Simulation summary

At the r2SCAN with independent particles and HSE06's gap, at long wavelengths level, Na4GaAlTa2O10 (Pmc21) (gap: HSE06, wavelength: 1550, thickness: 500) shows a n(0) (IPA) of 1.86 and a long-wavelength birefringence in the independent-particle approximation of 0.007.

According to r2SCAN+rVV10 with independent particles and HSE06's gap, at long wavelengths, B4F4H16P4 (Cm) (gap: HSE06, wavelength: 589, thickness: 500) has a n(0) (IPA) of 1.67 and a long-wavelength birefringence in the independent-particle approximation of 0.119.

According to r2SCAN with independent particles and HSE06's gap, at long wavelengths, Cu3Hf2Li5O12Ti2 (C2) (gap: HSE06, wavelength: 589, thickness: 500) has a n(0) (IPA) of 2.15 and a long-wavelength birefringence in the independent-particle approximation of 0.119.

According to r2SCAN with independent particles and HSE06's gap, at long wavelengths, Dy6O12TiZn (Cm) (gap: HSE06, wavelength: 589, thickness: 500) has a n(0) (IPA) of 1.95 and a long-wavelength birefringence in the independent-particle approximation of 0.033.